First-principles data

- YIrGe (P4/nmm): r2SCAN N(E_F) including spin-orbit coupling 0.38 per eV per atom
- NbSb (Cmcm): r2SCAN N(E_F) including spin-orbit coupling 0.44 per eV per atom